Calculated properties

Zr6N5O (space group C2/m), (010) surface, 4.8 Å film; r2SCAN meta-GGA; average DOS within approximately ±0.2 eV of the Fermi level 0.699 states/eV per atom
trigonal Ir₂Pt intermetallic (space group P3̄m1, #164), (0001)-oriented surface, 13.4 Å film; HSE06 hybrid DFT; average DOS within approximately ±0.2 eV of the Fermi level 1.074 states/eV per atom
Sc3IrO (space group R-3c), (10-10) surface, 7.0 Å film; r²SCAN+D3(BJ)-ATM; average DOS within approximately ±0.2 eV of the Fermi level 0.684 states/eV per atom
Ti3TaIn2 (space group P-3m1); HISS; average DOS within approximately ±0.2 eV of the Fermi level 0.506 states/eV per atom
ordered Ba₀.₅Sr₀.₅, slab cut parallel to the (101̄0) plane, about 11 Å thick; LDA+U; average DOS within approximately ±0.2 eV of the Fermi level 1.754 states/eV per atom
tetragonal Sc₃Cu₂Al intermetallic (space group P4/mmm, #123), (1 0 1)-oriented surface, 6.1 Å film; WC (remark: doubtful); average DOS within approximately ±0.2 eV of the Fermi level 1.087 states/eV per atom
tetragonal SrScAs (strontium scandium arsenide) (space group P4/nmm, #129), (1 0 0)-oriented surface, 14.9 Å film; DFT (PBEsol); average DOS within approximately ±0.2 eV of the Fermi level 0.861 states/eV per atom
hexagonal LaPtAs (lanthanum platinum arsenide) (space group P6̄m2, #187); r2SCAN meta-GGA; average DOS within approximately ±0.2 eV of the Fermi level 0.325 states/eV per atom; mean Fermi velocity ⟨vF⟩ 3.469 10⁵ m/s
rhombohedral In₃Te₂ (indium telluride) (space group R3̄m, #166), (112̄0)-oriented surface, 4.3 Å film; r2SCAN meta-GGA (remark: doubtful); average DOS within approximately ±0.2 eV of the Fermi level 0.229 states/eV per atom
tetragonal Sc₅RhGa₄ intermetallic (space group P4/mmm, #123), (1 1 0)-oriented surface, 4.7 Å film; r²SCAN+SOC (remark: doubtful); average DOS within approximately ±0.2 eV of the Fermi level 0.986 states/eV per atom
tetragonal Ta₂MoMn intermetallic (space group P4/mmm, #123), (1 1 0)-oriented surface, 11.0 Å film; rev-vdW-DF2; average DOS within approximately ±0.2 eV of the Fermi level 0.924 states/eV per atom
tetragonal Ir₄Rh intermetallic (space group I4/m, #87), (1 1 0)-oriented surface, 12.8 Å film; r²SCAN+SOC; average DOS within approximately ±0.2 eV of the Fermi level 1.139 states/eV per atom
RhAuIn4 (space group P4/mmm), (101) surface, 3.7 Å film; BEEF-vdW; average DOS within approximately ±0.2 eV of the Fermi level 0.657 states/eV per atom
(0 1 0)-oriented monoclinic AuTe₂Cl surface (space group Cm, #8), 4.0 Å film; DFT (PBEsol) (remark: doubtful); average DOS within approximately ±0.2 eV of the Fermi level 0.053 states/eV per atom
Sc₂CoGa intermetallic, slab cut parallel to the (110) plane, about 9 Å thick; DFT (PBEsol) (remark: not the ground state); average DOS within approximately ±0.2 eV of the Fermi level 0.788 states/eV per atom; maximum atom-resolved spin moment 0.000 μB
Ti4Mo (space group I4/m), (100) surface, 3.6 Å film; r²SCAN+rVV10; average DOS within approximately ±0.2 eV of the Fermi level 1.952 states/eV per atom